{"compound": "Sr2Zn3Cd5", "space_group": "P-4m2", "method": "r²SCAN", "volume [Å³/atom]": 24}
{"compound": "fergusonite LuNbO4", "system": "[010] axis strained uniaxially by +2%", "method": "HSE06", "volume [Å³/atom]": 12}
{"compound": "ordered In0.6Ga0.4Sb", "space_group": "I-4m2", "method": "MACE-MPA-0 (machine-learned potential)", "volume [Å³/atom]": 33}
{"compound": "Co2O6Sb", "space_group": "P-31m", "method": "PBEsol", "volume [Å³/atom]": 9}